r2SCAN+rVV10 predicts that C21H30CuF6Sb (R3, No. 146) has a gap slope with pressure of -92.0 meV/GPa, a calculated gap slope with log volume of 1.29 eV, a calculated least direct gap slope with log volume of 1.24 eV and a hydrostatic bulk modulus of 14.0 GPa.
r2SCAN predicts that IrP3O9 (Cc) has a gap slope with pressure of 37.5 meV/GPa, a calculated gap slope with log volume of -2.41 eV, a calculated least direct gap slope with log volume of -2.41 eV and a hydrostatic bulk modulus of 64.2 GPa.
r2SCAN predicts that Sr5TaN5 (Pbcm) has a gap slope with pressure of 10.8 meV/GPa, a calculated gap slope with log volume of -0.86 eV, a calculated least direct gap slope with log volume of -0.96 eV and a hydrostatic bulk modulus of 79.7 GPa.
r2SCAN+rVV10 gives ScAg4Y3S8 (R-3m, No. 166) a gap slope with pressure of -29.5 meV/GPa, a calculated gap slope with log volume of 2.18 eV and a hydrostatic bulk modulus of 73.9 GPa.
r2SCAN+rVV10 gives C8H8N4S (P-1, No. 2) a gap slope with pressure of -58.9 meV/GPa, a calculated gap slope with log volume of 0.83 eV, a calculated least direct gap slope with log volume of 0.84 eV and a hydrostatic bulk modulus of 14.0 GPa.
r2SCAN predicts that V2PtBaO8 (P-3, No. 147) has a gap slope with pressure of 10.7 meV/GPa, a calculated gap slope with log volume of -0.44 eV, a calculated least direct gap slope with log volume of -0.28 eV and a hydrostatic bulk modulus of 41.1 GPa.
r2SCAN gives SrBa2Li4As4 (Immm, No. 71) a gap slope with pressure of -14.3 meV/GPa, a calculated gap slope with log volume of 0.59 eV, a calculated least direct gap slope with log volume of 0.38 eV and a hydrostatic bulk modulus of 41.1 GPa.
r2SCAN predicts that BeYbF4 (P21/c, No. 14) has a gap slope with pressure of 24.1 meV/GPa, a calculated gap slope with log volume of -1.87 eV, a calculated least direct gap slope with log volume of -1.90 eV and a hydrostatic bulk modulus of 77.5 GPa.
r2SCAN+U predicts that Na3FeO3 (P21/c) has a gap slope with pressure of 35.8 meV/GPa, a calculated gap slope with log volume of -2.38 eV, a calculated least direct gap slope with log volume of -2.44 eV, a log moment slope with log volume of 0.06 and a hydrostatic bulk modulus of 66.6 GPa.
r2SCAN+rVV10 gives MnSbS2Cl (Pnma, No. 62) a gap slope with pressure of 1.6 meV/GPa, a calculated gap slope with log volume of -0.07 eV, a calculated least direct gap slope with log volume of 0.88 eV, a log moment slope with log volume of 0.11 and a hydrostatic bulk modulus of 41.6 GPa.
r2SCAN gives W2Sr5N7 (P-1, No. 2) a gap slope with pressure of -2.0 meV/GPa, a calculated gap slope with log volume of 0.14 eV, a calculated least direct gap slope with log volume of -0.39 eV and a hydrostatic bulk modulus of 71.4 GPa.
r2SCAN gives Fr3WH7 (Fmm2) a gap slope with pressure of -10.1 meV/GPa, a calculated gap slope with log volume of 0.21 eV, a calculated least direct gap slope with log volume of -0.15 eV, a log moment slope with log volume of 0.07 and a hydrostatic bulk modulus of 20.4 GPa.
r2SCAN predicts that IrRhSrP2 (P3221, No. 154) has a gap slope with pressure of 10.4 meV/GPa, a calculated gap slope with log volume of -1.42 eV, a calculated least direct gap slope with log volume of -1.23 eV and a hydrostatic bulk modulus of 136 GPa.
r2SCAN gives MgBi4O8 (P-1, No. 2) a gap slope with pressure of -21.3 meV/GPa, a calculated gap slope with log volume of 1.67 eV, a calculated least direct gap slope with log volume of 1.75 eV and a hydrostatic bulk modulus of 78.3 GPa.
r2SCAN gives strontium hexafluorozirconate (Cmme, No. 67) a gap slope with pressure of 16.8 meV/GPa, a calculated gap slope with log volume of -1.47 eV, a calculated least direct gap slope with log volume of -1.47 eV and a hydrostatic bulk modulus of 87.3 GPa.
r2SCAN gives SrCa3Si2 (Pmc21) a gap slope with pressure of -38.3 meV/GPa, a calculated gap slope with log volume of 1.45 eV, a calculated least direct gap slope with log volume of 1.45 eV and a hydrostatic bulk modulus of 38.0 GPa.
r2SCAN predicts that calcium zirconium sulfide (Pnma, No. 62) has a gap slope with pressure of -25.0 meV/GPa, a calculated gap slope with log volume of 1.81 eV, a calculated least direct gap slope with log volume of 2.29 eV and a hydrostatic bulk modulus of 72.6 GPa.
r2SCAN predicts that PtMgSr3O6 (R-3c, No. 167) has a gap slope with pressure of 16.0 meV/GPa, a calculated gap slope with log volume of -1.91 eV, a calculated least direct gap slope with log volume of -1.99 eV and a hydrostatic bulk modulus of 119 GPa.
r2SCAN gives ordered CuGa0.5Al0.5Se2 (I-42m, No. 121) a gap slope with pressure of 61.5 meV/GPa, a calculated gap slope with log volume of -4.41 eV, a calculated least direct gap slope with log volume of -4.41 eV and a hydrostatic bulk modulus of 71.7 GPa.
r2SCAN+rVV10 gives Cs2GeS4 (C2/m) a gap slope with pressure of -91.5 meV/GPa, a calculated gap slope with log volume of 1.66 eV, a calculated least direct gap slope with log volume of 1.56 eV and a hydrostatic bulk modulus of 18.1 GPa.
r2SCAN+U gives SnRhMnO6 (P42nm, No. 102) a gap slope with pressure of 1.4 meV/GPa, a calculated gap slope with log volume of -0.33 eV, a calculated least direct gap slope with log volume of -0.66 eV, a log moment slope with log volume of 0.82 and a hydrostatic bulk modulus of 228 GPa.
r2SCAN gives V2SiO7 (Pa-3, No. 205) a gap slope with pressure of -3.1 meV/GPa, a calculated gap slope with log volume of 0.21 eV, a calculated least direct gap slope with log volume of 0.21 eV and a hydrostatic bulk modulus of 69.6 GPa.
r2SCAN gives α-quartz-type GaAsO4 (P3121) a gap slope with pressure of 33.6 meV/GPa, a calculated gap slope with log volume of -1.23 eV, a calculated least direct gap slope with log volume of -0.99 eV and a hydrostatic bulk modulus of 36.5 GPa.
r2SCAN+rVV10 gives SnI2O6F2 (P21) a gap slope with pressure of 20.8 meV/GPa, a calculated gap slope with log volume of -0.84 eV, a calculated least direct gap slope with log volume of -0.64 eV and a hydrostatic bulk modulus of 40.3 GPa.
r2SCAN predicts that orthorhombic TiNd2O5 (remark: 4f levels left out) has a gap slope with pressure of 11.3 meV/GPa, a calculated gap slope with log volume of -1.54 eV, a calculated least direct gap slope with log volume of -1.56 eV and a hydrostatic bulk modulus of 136 GPa.
r2SCAN gives LuOHSe (P21/m, No. 11) a gap slope with pressure of -24.1 meV/GPa, a calculated gap slope with log volume of 1.72 eV, a calculated least direct gap slope with log volume of 0.82 eV and a hydrostatic bulk modulus of 71.2 GPa.
r2SCAN+rVV10 predicts that CuLaBaTe3 (Pnma, No. 62) has a gap slope with pressure of -38.0 meV/GPa, a calculated gap slope with log volume of 1.40 eV, a calculated least direct gap slope with log volume of 1.40 eV and a hydrostatic bulk modulus of 36.7 GPa.
r2SCAN+U gives Au2MnMgO6 (C2/c, No. 15) a gap slope with pressure of -3.4 meV/GPa, a calculated gap slope with log volume of 0.27 eV, a calculated least direct gap slope with log volume of 0.19 eV, a log moment slope with log volume of 0.21 and a hydrostatic bulk modulus of 78.6 GPa.
r2SCAN predicts that Ba2Ta2TeO10 (Pbca) has a gap slope with pressure of 36.7 meV/GPa, a calculated gap slope with log volume of -3.04 eV, a calculated least direct gap slope with log volume of -3.17 eV and a hydrostatic bulk modulus of 82.9 GPa.
r2SCAN+rVV10 gives TiCuPSe5 (P-1, No. 2) a gap slope with pressure of -25.2 meV/GPa, a calculated gap slope with log volume of 0.52 eV, a calculated least direct gap slope with log volume of 0.33 eV and a hydrostatic bulk modulus of 20.7 GPa.
r2SCAN gives GaSO5H (C2/c, No. 15) a gap slope with pressure of 88.3 meV/GPa, a calculated gap slope with log volume of -7.28 eV, a calculated least direct gap slope with log volume of -7.28 eV and a hydrostatic bulk modulus of 82.4 GPa.
r2SCAN+rVV10 gives C8H2O4Cl4 (P21/c, No. 14) a gap slope with pressure of -330 meV/GPa, a calculated gap slope with log volume of 3.96 eV, a calculated least direct gap slope with log volume of 2.60 eV and a hydrostatic bulk modulus of 12.0 GPa.